Computed values

* InBAl4P2Sb4 (Pmm2, #25), SL with (m, n) = (1, 1): DFT-r2SCAN mean bond length at the B site for 4-fold coordination 2.326 angstrom